DFT results

According to HSE06 ΔSCF on r2SCAN geometries, Sb substituting for La in A-La2O3 (charge 0, atom: O with 5 La at 2.43 to 2.83 Å, 3.1 Å from the defect) (remark: such values missed their lab check) has a core-level O 1s binding-energy shift (relative to the same site in the perfect crystal) of -0.24 eV and a core-level O 1s binding-energy shift (relative to the mean over O's sites in the perfect crystal) of -0.51 eV. At the HISS level, H_i in a-In-Ga-O (In:Ga = 2:1) (remark: a learned potential made the glass; not checked against measurements) shows a standard deviation over samples of the transition level (+1/-1, between each charge's most stable site, counting only the hydride at -1) of 0.13 eV. At the r2SCAN+rVV10 level, an AbA CbC-stacked heterobilayer of Janus H-MoSTe (Te-Mo-S from bottom to top) on MoSe2 (sites lettered from the bottom, anions in capitals, strained to a common lattice) (remark: not checked against measurements) shows an energy relative to AbA BaB stacking of 31.38 meV per unit cell, an interlayer spacing between the facing atomic planes of 3.605 Å, an electrostatic potential step (vacuum above minus below) of -1379.2 mV, an interlayer shear mode of rigid layers of 9.3 cm-1, an interlayer breathing mode of rigid layers of 26.0 cm-1 and an electron transfer from the lower layer to the upper of -4.91 ×10¹² cm⁻². According to r2SCAN-D4/SMD//B3LYP-D4, the aqueous cleavage of the Si-O bond of SiH2(OSiH3)-OSiH3 (a cluster model of hydrogen silsesquioxane) by water (helped by H3PO4) (3 further explicit waters, etchant at 1 mol/L, associative path) (remark: this method missed its lab check; in ωB97M-V/SMD it lies below a neighboring minimum, so is no barrier from that side) has a Gibbs energy of the second transition state relative to the separated reactants (Si-O breaks and H transfer, 25 °C) of 61.1 kJ/mol. At the r2SCAN+rVV10 level, a single F adatom on bare AlN(10-10) (remark: not checked against measurements) shows an adsorption energy from the free atom (negative if bound) of -4.808 eV. At the r2SCAN level, a H interstitial adjacent to a H interstitial in cubic BN (in its lowest form at each charge) (remark: not checked against measurements) shows a lowest principal value of the elastic dipole (positive if it expands the crystal) (charge 0) of 12.6 eV, a middle principal value of the elastic dipole (positive if it expands the crystal) (charge 0) of 12.6 eV and a highest principal value of the elastic dipole (positive if it expands the crystal) (charge 0) of 30.6 eV. According to transition-state theory on optB88-vdW//r2SCAN+rVV10, the reaction O-H* + SnCl4 → O-SnCl3* + HCl on amorphous SiO2 with a methylated surface, used as a model of SiOCH, having 2.8 Si-CH3 and 1.4 OH per square nanometer (1.45 nm² cell, gas at 10 Pa) (remark: not checked against measurements; one patch of a glass that a learned potential made; the slab may have a lower form) has a Arrhenius activation energy of desorption of the gaseous product (250 °C) of 0.30 eV and a log10 of the rate constant of desorption of the gaseous product in s⁻¹ (250 °C) of 11.5. At the r2SCAN level, an In atom (with a share of the trapped electrons; neighbours O at 2.05, 2.14 and 2.18 Å; nearest metal In at 2.93 Å; 2.65 Å from the defect) at an O vacancy holding one H (charge -1; as H on metal; the missing O was bonded to 3 In and 1 Ga; nearest metals Ga at 2.0 Å, In at 2.2 Å, In at 2.3 Å, In at 2.7 Å and In at 3.0 Å) in amorphous InGaZnO4 with a low mass density of 5.53 g cm⁻³ (remark: not checked against measurements; a learned potential made the glass; metals trap two of the electrons, and in HSE06 such forms are almost never as stable as charge +1; without the cell's charged background, about 0.2 eV higher per unit of positive charge; with the core hole its sign may differ) shows an initial-state In 1s binding-energy shift (relative to its element's mean in the defect-free film) of 0.23 eV and an initial-state In 1s binding-energy shift (relative to the same atom without the defect) of 0.19 eV. At the HSE06 + Boltzmann transport with a constant relaxation time level, Mo6SbS8 (space group R-3, rhombohedral) (r2SCAN structure) (remark: the same calculation in r2SCAN missed its lab check on Hall coefficients for a constant mean free path; a component's sign depends on the scattering that is assumed; so anisotropic that a polycrystal's value can lie far from the mean) shows an ordinary weak-field Hall coefficient at 295 K (negative if electron-like) (field along a) of 1.97 ×10⁻¹⁰ m³/C, an ordinary weak-field Hall coefficient at 295 K (negative if electron-like) (field along c) of -5.43 ×10⁻¹⁰ m³/C and an ordinary weak-field Hall coefficient at 295 K (negative if electron-like) (averaged over directions) of -0.493 ×10⁻¹⁰ m³/C. At the HSE06 level, F on O's site in amorphous In-Ga-Zn oxide (In:Ga:Zn = 1:1:2) (at an O site originally bonded to Zn at 1.97 Å, Zn at 2.07 Å, In at 2.13 Å, In at 2.29 Å) (remark: a learned potential made the glass; not checked against measurements; one site in one model; the ion has left its site, so it's more like an interstitial near a neutral vacancy; includes a lasting rearrangement of the glass) shows a transition level below conduction band (+1/-1) of -0.81 eV. At the r2SCAN level, P substituting for S in cubic CdS (space group F-43m, cubic) shows a unpaired electrons (charge +2) of 1, a unpaired electrons (charge +1) of 0.0, a unpaired electrons (charge 0) of 1, a unpaired electrons (charge -1) of 0.0 and a local moment on the P atom (charge +2, in its PAW sphere) of 0.26 μB. According to rev-vdW-DF2, CoI2 adsorbed on CoAl(110) exposing both Al and Co atoms (remark: this method missed its lab check on binding energies) has a harmonic free energy of adsorption at 10 Pa (200 °C) of -2.68 eV, a harmonic free energy of adsorption at 10 Pa (300 °C) of -2.40 eV and a harmonic free energy of adsorption at 10 Pa (400 °C) of -2.13 eV. According to r2SCAN+rVV10, wurtzite GaN with Li on 12.5% of the cation sites and Zr on 25% of the cation sites (stress-free, one quasi-random Ga30Zr12Li6N48 cell) has a mean Born effective charge of Ga (perpendicular to c) of 2.76 e, a mean Born effective charge of Ga (along c) of 2.91 e, a mean Born effective charge of Li (perpendicular to c) of 0.95 e, a mean Born effective charge of Li (along c) of 1.04 e, a mean Born effective charge of Zr (perpendicular to c) of 3.87 e and a mean Born effective charge of Zr (along c) of 4.41 e. According to optB88-vdW//rev-vdW-DF2, the reaction H2O* → OH* + H* on Rh(111) precovered with 7.0 Cl per nm² (1.01 nm² cell) (remark: the same calculation in rev-vdW-DF2 missed its lab check on clean surfaces' barriers) has an activation barrier from the adsorbed reactant of 1.57 eV, a reverse activation barrier from the separately adsorbed products of 0.54 eV, an energy of the transition state relative to the gas-phase reactant of 0.89 eV and an energy of the transition state less that on the clean surface, both relative to the gas of 0.45 eV. According to collision theory for hard spheres 5 Å across, the homogeneous gas reaction NiCl2 + SiH2 → Ni(SiH2Cl)Cl (bond insertion) (remark: not checked against measurements; no saddle was found, and the real rate may be far lower; needs a change of spin, so may be far slower; may be far slower at low pressure) has a log10 of an upper bound on the rate constant in cm³ molecule⁻¹ s⁻¹ (100 °C, triplet path, high-pressure limit) of -9.4, a log10 of an upper bound on the rate constant in cm³ molecule⁻¹ s⁻¹ (200 °C, triplet path, high-pressure limit) of -9.3, a log10 of an upper bound on the rate constant in cm³ molecule⁻¹ s⁻¹ (300 °C, triplet path, high-pressure limit) of -9.3 and a log10 of an upper bound on the rate constant in cm³ molecule⁻¹ s⁻¹ (400 °C, triplet path, high-pressure limit) of -9.2. At the B2GP-PLYP-D3(BJ)//ωB97X-D3(BJ) level, the gas-phase dissociative ionization e⁻ + AlCl(OEt) → Al(OEt) + Cl⁺ + 2 e⁻ (remark: not checked against measurements) shows a thermochemical threshold energy at 0 K of 15.87 eV. At the transition-state theory on PBE0-D3(BJ) with Lindemann falloff level, the gas-phase reaction Zn(C2H5)I → ZnHI + C2H4 (remark: the same calculation in ωB97M-V missed its lab check on main-group rates) shows a log10 of the rate constant in s⁻¹ (300 °C, in 100 Pa of N2) of -5.9. At the r2SCAN with half a core hole level, an O atom (of a hydroxyl; neighbours Zn at 2.05 Å (which has 4 O), In at 2.10 Å (6 O), In at 2.54 Å (6 O); H at 0.971 Å; 0.97 Å from the defect) at interstitial H (charge +1; as a hydroxyl; nearest metals Zn at 2.2 Å, Zn at 2.5 Å, In at 2.6 Å, In at 2.7 Å and Ga at 2.9 Å) in amorphous oxide with a metal composition of In:Ga:Zn = 5:1:6 (remark: such values missed their lab check; a learned potential made the glass) shows a shift of the onset of the O K-edge absorption (relative to the same atom without the defect) of 2.41 eV and a shift of the centroid of the O K-edge absorption (relative to the same atom without the defect) of 1.31 eV. According to a collision-limit estimate on ωB97M-V//PBE0-D3(BJ), the gas-phase reaction NbBr4 → NbBr3 + Br (remark: not checked against measurements) has a log10 of an upper bound on the high-pressure rate constant in s⁻¹ (200 °C) of -18.0, a log10 of an upper bound on the high-pressure rate constant in s⁻¹ (300 °C) of -11.8 and a log10 of an upper bound on the high-pressure rate constant in s⁻¹ (400 °C) of -7.4. At the LAK on r2SCAN geometries level, an O atom (bonded to 2 Ga and 1 Zn; 3.40 Å from the defect) at an O vacancy (charge 0; the missing O was bonded to 1 Ga and 2 Zn; nearest metals Ga at 1.5 Å, Zn at 1.6 Å, Zn at 2.0 Å, Ga at 3.1 Å and Zn at 3.6 Å) in gallium zinc oxide (amorphous, 1 Ga per 2 Zn) (remark: such values missed their lab check; a learned potential made the glass; the sign means little, as η is near 1) shows a quadrupole coupling C_Q of ¹⁷O of 3.31 MHz. According to r2SCAN+rVV10, a C atom (in CF2; bonded to 2 F, and to 2 Si of the surface) of reacted CF2 (inserted into a surface Si-Si bond) on 2×1-reconstructed Si(100) slab with both atoms of every dimer singly Cl-terminated (coverage 0.85 per nm²) (remark: other products may be lower) has a bond length C-F of 1.39 Å, a bond length C-Si (to the surface) of 1.92 Å and a height above the adsorbate-free surface's top heavy atom of -1.0 Å. At the rev-vdW-DF2 level, Zn(Me-amd)(C2H5) adsorbed on Ir(111) (Me-amd: N,N'-dimethylacetamidinate) shows a zero-point energy change on adsorption of 0.04 eV, a net Bader charge on the adsorbate of -0.12 e, a work function change on adsorption (one adsorbate per 1.03 nm²) of -1.29 eV and a highest harmonic wavenumber of the adsorbate of 3033 cm-1. According to HISS, oxygen vacancy (V_O) in the vicinity of the HfO2/Ge(001) interface (5.8 Å into the amorphous HfO2 from interface 2, the lower (001) face of Ge against HfO2, at a site bonded to 4 Hf, Fermi level at the VBM of Ge, against O2 molecules) (remark: one site in one model; includes a wider rearrangement of the stack; not converged with the cell's size; an unsure charge correction; a lower structure may be missing; not checked against measurements) has a formation energy (charge +2) of 0.18 eV. According to RPBE//rev-vdW-DF2, the decomposition of surface-bound CHCO to surface-bound CHC and oxygen adatom on Cu(111) (remark: not checked against measurements) has a reaction energy (each species adsorbed separately) of 1.40 eV.